We ran DFT-PBEsol on NbFr2Br6(110) (Fm-3m) (11.4 Å film) and found that its surface energy σ is 0.1 J m-2.